Computed values

tetragonal Ge2 Ir2 Pr1 (P4/nmm, no. 129), (100) facet, 4.2 Å thick film / PBEsol+SOC (remark: doubtful) / D(E) averaged from about 0.2 eV below to about 0.2 eV above EF 1.720 states/eV per atom
tetragonal Mg4 Ni1 Rh1 (I422, no. 97), (100) facet, 9.3 Å thick film / MACE-MPA-0 (machine-learned potential) / surface energy 1.25 J/m^2
orthorhombic Ge6 Ta1 V2 (C222, no. 21), Zr_V center, 1 of 8 replaced / PBEsol / substitution energy E_sub -0.96 eV
trigonal Ga1 In1 S1 Se1 (P3m1, no. 156), nanosheet, 4 ML / r2SCAN+D3(BJ)-ATM / cleavage energy 0.22 J/m^2